crystal & symmetry & case & theory & remark & formation energy [eV per atom] & measured \\
\hline
tetragonal Li6BiSb & P4/mmm, no. 123 & superlattice period 1 + 1 & PET-MAD-S 1.6 (machine-learned potential) & - & -0.68 & - \\
hexagonal niobium(IV) oxide & P63/mmc, no. 194 & - & SevenNet-0 (machine-learned potential) & doubtful: it includes the strain energy of another functional's geometry & -2.18 & NbO2 (I41/a): formation enthalpy = -799 kJ/mol (298 K) \\
tetragonal BaCuSeF & P4/nmm, no. 129 & - & HSE06 hybrid DFT & - & -2.25 & - \\
tetragonal Cu2InGaTe4 & I-42m, no. 121 & - & DFT-LDA & - & -0.22 & - \\
tetragonal NbRh3Ga2 & P4/mmm, no. 123 & - & r2SCAN meta-GGA & - & -0.69 & - \\
K2CaHfS4 & P2/m & - & BEEF-vdW & - & -1.74 & - \\
monoclinic MgHfAsP & P2/m, no. 10 & - & MS-B86bl & - & -0.83 & - \\
Hf4O & Pm-3m & - & rev-vdW-DF2 & - & -1.15 & - \\
SrTiO3 & R-3c & - & DFT-LDA & doubtful: it includes the strain energy of another functional's geometry & -3.57 & SrTiO3 (Pm-3m): formation enthalpy = -398.9 kcal/mol \\
monoclinic Ca3CdF4Cl4 & Pm, no. 6 & - & r²SCAN+D3(BJ) & - & -3.12 & - \\
orthorhombic Ni2Fe3 & Immm, no. 71 & - & HSE06 hybrid DFT & doubtful: it relaxed to a cell whose proportions differ from the given one's by over 8% & -0.14 & - \\
hexagonal LuCuAl & P63/mmc, no. 194 & - & DFT-LDA & - & -0.38 & - \\
orthorhombic FrK3I4 & Cmmm, no. 65 & - & r2SCAN meta-GGA & - & -1.81 & - \\
trigonal ScGa4AlP6 & P3m1, no. 156 & - & PET-OMat-S (machine-learned potential) & - & -0.52 & - \\
tetragonal BaTaNO2 & P4mm, no. 99 & - & DFT-LDA & - & -2.90 & - \\
tetragonal LiZn2AlO4 & I-42m, no. 121 & - & DFT-LDA & - & -2.34 & - \\
monoclinic TaNb2V2 & Cm, no. 8 & - & HSE06 hybrid DFT & - & 0.05 & - \\
tetragonal Ti4Pd & I4/mmm, no. 139 & - & BLYP & doubtful: it includes the strain energy of another functional's geometry & -0.23 & - \\
Hf2ZrNbN4 & P-6m2 & - & PET-MAD-S 1.6 (machine-learned potential) & - & -1.80 & - \\
Ta2NbTiN4 & Pmm2 & - & r²SCAN+SOC & - & -1.38 & - \\
orthorhombic YZr3N4 & Cmmm, no. 65 & - & rMS-RPBEl & doubtful: it includes the strain energy of another functional's geometry & -1.63 & - \\
orthorhombic Hf2ZrVN4 & Pmmm, no. 47 & - & DFT-LDA & doubtful: it includes the strain energy of another functional's geometry & -1.92 & - \\
Sc3As2 & R-3m & - & r²SCAN+D3(BJ)+SOC & - & -1.19 & - \\
monoclinic Sn2TeSe4S2 & C2, no. 5 & - & r²SCAN+D3(BJ) & - & -0.32 & - \\
orthorhombic BaSrCdAs2 & Cmc21, no. 36 & - & PET-OMAD-S+D3(BJ) (machine-learned potential) & - & -0.99 & - \\
cubic Ir2Si & Fm-3m, no. 225 & - & DFT-LDA & - & -0.44 & - \\
tetragonal SrCaTiPtO6 & I-4, no. 82 & - & MACE-MPA-0 (machine-learned potential) & - & -2.47 & - \\
monoclinic In2SSeTe & P21/m, no. 11 & - & HSE06+D3(BJ) & doubtful: it includes the strain energy of another functional's geometry & -0.54 & - \\
cubic Hf4GeSn3 & P-43m, no. 215 & - & DFT (PBEsol) & - & 0.72 & - \\
tetragonal Y5Co4Cu & P4/mmm, no. 123 & - & DFT (PBEsol) & - & -0.12 & - \\
tetragonal Hf3TaRh2 & P4/mmm, no. 123 & - & rev-vdW-DF2 & - & -0.59 & - \\
AgInS2O8 & C2/m & - & optB86b-vdW & doubtful: it includes the strain energy of another functional's geometry & -1.40 & - \\